Calculated properties

Within HSE06 on r2SCAN geometries, an O atom (bonded to 1 In and 2 Ga; 3.65 Å from the defect) at an O vacancy holding two H (charge +2; as one H on metal and a hydroxyl; the missing O was bonded to 1 Ga and 2 Zn; nearest metals Ga at 2.1 Å, Zn at 2.2 Å, Zn at 2.5 Å, Zn at 3.3 Å and Ga at 3.9 Å) in InGaZnO4 (amorphous, low density, 5.53 g/cm³) (remark: such values missed their lab check; a learned potential made the glass) is found to have a quadrupole coupling C_Q of ¹⁷O of 4.65 MHz.